crystal; case; method; remark; result
a-SiO2 with 1.4 free OH/nm²; ligand transfer O* + SOF2 → O-SOF* + F*, which hands F to a top Si atom (originally bonded to 4 O), 1.45 nm² surface cell; HSE06-D3(BJ)//r2SCAN+rVV10; "not checked against measurements; one patch of a glass that a learned potential made; the site is in a strained three-membered ring; the surface is metastable, as it has a lower form"; "ΔE_ads before reaction (negative if bound) -0.48 eV; ΔE_rxn (separated reactants → product) -1.94 eV"
fluorinated α-Al2O3 (0001) surface with an F coverage of 10.2 nm⁻²; ligand transfer F* + Zn(C2H5)2 → C2H5* + ZnF(C2H5), which hands C2H5 to a top Al atom (originally bonded to 2 O and 2 F), 1.37 nm² surface cell; r2SCAN+rVV10; "not checked against measurements; the starting site has a lower form"; "ΔE_ads before reaction (negative if bound) -0.81 eV; ΔE (separated reactants → separated products) 0.44 eV; energy of the adsorbed products relative to the separated reactants, before desorption -0.79 eV; energy change on desorption of the gaseous product 1.23 eV"
β-Si3N4(0001) (NH2: 6.0/nm², NH: 6.0/nm²); reaction N-H* + InCl3 → N-InCl2* + HCl (first ligand exchange), 1.50 nm² supercell; HSE06-D3(BJ)//r2SCAN+rVV10; not checked against measurements; "ΔE_ads of the pre-reaction complex (negative when bound) -2.18 eV; reaction energy with reactants and products at infinite separation -0.31 eV; ΔE from infinitely separated reactants to infinitely separated products for the best of the sites tested -0.79 eV; energy of reaction with all products still adsorbed, relative to the isolated reactants -1.37 eV; energy required to desorb the gaseous product 1.06 eV"
(110) face of In0.5Ga0.5As with no preadsorbed species; "etch step *Ga + *AsH2 + HF(g) → *Ga-F + AsH3(g) (HF turning AsH2 into AsH3, with its F going to Ga; once the site has reacted with 2 HF), 1.46 nm² surface cell"; HSE06-D3(BJ)//r2SCAN+rVV10; "not checked against measurements; the alloy is an ordered stand-in"; "ΔE_ads prior to reaction (< 0 when bound) -0.52 eV; ΔE_rxn with reactants and products at infinite separation 1.02 eV; reaction energy ΔE_r (free reactants to adsorbed products, desorption excluded) -0.01 eV"
F-terminated Ge(100)-(2×1) (one F per dimer atom); etch step F2(g) → F (on a further Ge and a further Ge) + F (on the site's neighbour Ge), with the surface's Ge-Ge parted (the first reaction of F2 near the Ge-Ge back bond of (*Ge)2(*GeF)GeF), 1.28 nm² surface cell; r2SCAN+rVV10; not checked against measurements; "ΔE_ads prior to reaction (< 0 when bound) -0.27 eV; ΔE (separated reactants → product) -4.77 eV"
otherwise H-covered Si(001)-2×1 with rebonded SB steps; reaction SiH3CH3(g) → SiH3* + CH3* (dissociative adsorption) at the two atoms of the upper terrace's last dimer (bare Si and bare Si), 4.73 nm² cell; HSE06-D3(BJ)//r2SCAN+rVV10 with a ωB97M-V cluster correction; "not checked against measurements; a bare dimer is flat rather than buckled in some state"; "adsorption energy of the reactant before it reacts (negative values mean binding) -0.42 eV; reaction energy ΔE, separated reactants → product -2.38 eV"
hydroxylated monoclinic HfO2(-111), with 2.3 terminal OH and 2.3 bridging OH per nm²; "reaction O-Hf(NEtMe)3* + O → O-HfO(NEtMe)2* + NEtMe (ligand's substitution by a radical; following O-H* + Hf(NEtMe)4 → O-Hf(NEtMe)3* + HNEtMe; the grafted Hf is bonded to two O of the surface), 1.31 nm² cell"; RPBE//r2SCAN+rVV10; "not checked against measurements; an electron probably moves on adsorption; its electronic state is in doubt; the surface has already gained unpaired spins"; adsorption energy of the reactant before it reacts (negative values mean binding) -1.77 eV
hydroxylated wurtzite ZnO(0001) with 5.6 bridging OH/nm²; "reaction O-ZnMe* + H2O → O-Zn(OH)* + CH4 (co-reactant's ligand exchange; following O-H* + ZnMe2 → O-ZnMe* + CH4; the grafted Zn is bonded to one O and one OH of the surface), 1.08 nm² surface cell"; RPBE//r2SCAN+rVV10; "not checked against measurements; the polar slab has an unscreened field"; "adsorption energy of the reactant before it reacts (negative values mean binding) -0.59 eV; energy of the separated products relative to the separated reactants -0.44 eV; E(adsorbed products) − E(separated reactants), before desorption -0.36 eV; ΔE_des of the gaseous product -0.08 eV"
hydroxylated (010) surface of β-Ga2O3 with terminal and bridging OH densities of 5.8 and 5.8 nm⁻², respectively; reaction O-H* + WF6 → O-WF5* + HF (first ligand exchange), 1.37 nm² surface cell; r2SCAN+rVV10; "not checked against measurements; a more strongly bound state lies off this path"; adsorption energy of the reactant before it reacts (negative values mean binding) -1.14 eV
InN(0001) with co-adsorbed H on surrounding sites; "reaction H2(g) + C2H5* → H* + C2H6(g) (exchange with a surface group; the molecule's H atom bonds to the surface group's C atom, and the rest of the molecule stays on the surface) at a surface In atom, H-covered to 0.75 monolayer, next to an H-covered In, 1.30 nm² periodic surface cell"; RPBE//r2SCAN+rVV10; not checked against measurements; "adsorption energy of the reactant before it reacts (negative values mean binding) 0.02 eV; energy of the separated products relative to the separated reactants -0.64 eV; E(adsorbed products) − E(separated reactants), before desorption -0.51 eV; ΔE_des of the gaseous product -0.13 eV"
amorphous HfOF2; ligand transfer F* + HCl → Cl* + HF, which hands Cl to a top Hf atom (originally bonded to 6 F), 1.39 nm² cell; ωB97M-V//r2SCAN+rVV10; "not checked against measurements; one site of one small amorphous model"; "ΔE_ads before reaction (negative if bound) -0.51 eV; ΔE (separated reactants → separated products) 0.25 eV; energy of the adsorbed products relative to the separated reactants, before desorption -0.08 eV; energy change on desorption of the gaseous product 0.33 eV"
clean Pt(111); reaction WCl5 → WCl4* + Cl* (dissociative adsorption), 1.07 nm² surface cell; r2SCAN+rVV10; "not checked against measurements; its electronic state is in doubt"; "adsorption energy of the reactant before it reacts (negative values mean binding) -2.95 eV; reaction energy ΔE, separated reactants → product -3.39 eV; product energy referenced to the separated reactants, at the energetically preferred site found -3.44 eV"
otherwise hydrogen-terminated Ge(001) 2x1 surface; "reaction Ge2H6(g) → Ge2H5* + H* (dissociative adsorption; Ge2H5 goes to the Ge atom and H to the Sn atom) at the two atoms of one dimer (bare Ge and bare Sn), 2.56 nm² surface cell"; HSE06-D3(BJ)//r2SCAN+rVV10; not checked against measurements; "adsorption energy of the reactant before it reacts (negative values mean binding) -0.75 eV; reaction energy ΔE, separated reactants → product -1.67 eV"
H-covered AlN(000-1); reaction GaCl(g) + H* → GaHCl* (insertion in a surface bond) at a surface N atom, H on three top atoms in four, 1.00 nm² cell; rev-vdW-DF2//r2SCAN+rVV10; not checked against measurements; "ΔE_ads of the pre-reaction complex (negative when bound) -1.30 eV; product energy relative to the isolated reactants -0.63 eV"
Si0.5Ge0.5(100)-2×1 with one Cl saturating the dangling bond of each dimer atom; "etch step (*Ge)(*Si)GeCl2 + HCl(g) → (*Ge)GeCl3 + *SiH (HCl breaking the Ge-Si back bond; once the site has reacted with 1 Cl2), at the Ge that loses its 2.44 Å bond, starting from Cl at 2.18 and 2.27 Å, Si at 2.44 Å and Ge at 2.52 Å, 1.22 nm² surface cell"; RPBE//r2SCAN+rVV10; "not checked against measurements; includes the strain of a crowded layer; one random arrangement of the alloy"; "ΔE_ads prior to reaction (< 0 when bound) 0.04 eV; ΔE (separated reactants → product) 0.86 eV"
hydroxylated rutile SnO2(110), with 4.7 terminal OH and 4.7 bridging OH per nm²; "reaction O-Sn(OMe)3* + H2O → O-Sn(OH)(OMe)2* + MeOH (co-reactant's ligand exchange; following O-H* + Sn(OMe)4 → O-Sn(OMe)3* + MeOH; the grafted Sn is bonded to one O and one OH of the surface), 1.29 nm² supercell"; r2SCAN+rVV10; "not checked against measurements; sensitive to the slab's thickness; the starting surface has a lower form"; "ΔE_ads of the pre-reaction complex (negative when bound) -0.79 eV; reaction energy with reactants and products at infinite separation 0.06 eV; ΔE from infinitely separated reactants to infinitely separated products for the best of the sites tested -0.11 eV; energy of reaction with all products still adsorbed, relative to the isolated reactants -0.55 eV; energy required to desorb the gaseous product 0.61 eV"
GaN(10-10) with each surface Ga terminated by one F and each surface N by one H; etch step *GaF + HCl(g) → *GaF-Cl + H (on 1 N) (HCl splitting its H-Cl bond), 0.99 nm² surface cell; rev-vdW-DF2//r2SCAN+rVV10; not checked against measurements; "ΔE_ads prior to reaction (< 0 when bound) -0.41 eV; ΔE (separated reactants → product) 0.43 eV"
CoCl2(10-14); ligand transfer Cl* + CF3COOH → CF3COO* + HCl, which hands CF3COO to a top Co atom (originally bonded to 5 Cl), 1.49 nm² cell; r2SCAN+rVV10; not checked against measurements; "ΔE_ads before reaction (negative if bound) -0.87 eV; ΔE (separated reactants → separated products) 0.25 eV; energy of the adsorbed products relative to the separated reactants, before desorption -0.10 eV; energy change on desorption of the gaseous product 0.35 eV; reaction energy with the surface in its lowest-energy configuration found, separated reactants to separated products 0.13 eV"
amorphous InGaZnO4 with a surface OH density of 6.9 nm⁻²; reaction OH* + EtOH → OEt* + H2O (surface group's replacement), 1.16 nm² supercell; r2SCAN+rVV10; "not checked against measurements; one patch of a glass that a learned potential made"; "ΔE_ads of the pre-reaction complex (negative when bound) -1.18 eV; reaction energy with reactants and products at infinite separation 0.01 eV; ΔE from infinitely separated reactants to infinitely separated products for the best of the sites tested -0.17 eV; energy of reaction with all products still adsorbed, relative to the isolated reactants -0.85 eV; energy required to desorb the gaseous product 0.86 eV"
defective monolayer MoS2 (one top-layer V_S per 16 top S sites); etch step ClF3(g) → ClF2 (near the surface, with no covalent bond to it) + F (on 3 Mo), where the ClF2 is held as an anion (ClF3 breaking its Cl-F bond), 1.40 nm² surface cell; HSE06-D3(BJ)//r2SCAN+rVV10; not checked against measurements; "ΔE_ads prior to reaction (< 0 when bound) -0.32 eV; ΔE (separated reactants → product) -3.82 eV"
H-terminated diamond(100)-(2×1) with one H per dimer atom; etch step (*C)2(*CH)CH + OH(g) → (*C)2(*CH)C• + H2O(g) (OH• taking H), 1.01 nm² surface cell; HSE06-D3(BJ)//r2SCAN+rVV10 with a CCSD(T) cluster correction; not checked against measurements; "ΔE_ads before reaction (negative if bound) -0.12 eV; ΔE (separated reactants → separated products) -0.58 eV; energy of the adsorbed products relative to the separated reactants, before desorption -0.85 eV; energy change on desorption of the gaseous product 0.27 eV"
InF3(01-12); ligand transfer F* + CCl4 → Cl* + CFCl3, which hands Cl to a top In atom (originally bonded to 6 F), 1.17 nm² surface cell; r2SCAN+rVV10; not checked against measurements; "ΔE_ads before reaction (negative if bound) -0.44 eV; ΔE (separated reactants → separated products) -0.58 eV; energy of the adsorbed products relative to the separated reactants, before desorption -0.58 eV"
(100)-oriented NiO with a clean surface; etch step COF2(g) → COF (on 1 Ni and 1 O) + F (on 2 Ni), with the surface's Ni-O parted (COF2 breaking its C-F bond), 1.38 nm² surface cell; RPBE//r2SCAN+rVV10; "not checked against measurements; no Hubbard U; the adsorbed state is a chemically bound adduct; the path starts from an adduct"; ΔE_ads before reaction (negative if bound) 0.01 eV
HfF4 (amorphous); ligand transfer F* + SOCl2 → Cl* + SOFCl, which hands Cl to a top Hf atom (originally bonded to 6 F), 1.39 nm² surface cell; rev-vdW-DF2//r2SCAN+rVV10; "not checked against measurements; one site of one small amorphous model"; "ΔE_ads before reaction (negative if bound) -0.78 eV; ΔE (separated reactants → separated products) 0.23 eV; energy of the adsorbed products relative to the separated reactants, before desorption -0.11 eV; energy change on desorption of the gaseous product 0.34 eV"
hydroxylated ZrO2 (monoclinic) (001), 7.5 bridging OH/nm^2; reaction O-H* + Ta(NMe2)5 → O-Ta(NMe2)4* + HNMe2 (first ligand exchange), 1.07 nm² surface cell; rev-vdW-DF2//r2SCAN+rVV10; not checked against measurements; "adsorption energy of the reactant before it reacts (negative values mean binding) -0.91 eV; energy of the separated products relative to the separated reactants -0.54 eV; E_rxn at the most stable site found (separated products vs. separated reactants) -1.24 eV; E(adsorbed products) − E(separated reactants), before desorption -1.39 eV; ΔE_des of the gaseous product 0.85 eV"
otherwise clean (110)-oriented InSb surface; "reaction PH3(g) + Cl* → PH2* + HCl(g) (exchange with a surface group; the molecule's H atom bonds to the surface group's Cl atom, and the rest of the molecule stays on the surface) at a surface In atom, Sb-H at a neighbouring site, 1.80 nm² periodic surface cell"; rev-vdW-DF2//r2SCAN+rVV10; not checked against measurements; "adsorption energy of the reactant before it reacts (negative values mean binding) -0.68 eV; energy of the separated products relative to the separated reactants 0.91 eV; E_rxn at the most stable site found (separated products vs. separated reactants) 0.72 eV; E(adsorbed products) − E(separated reactants), before desorption 0.42 eV; ΔE_des of the gaseous product 0.48 eV"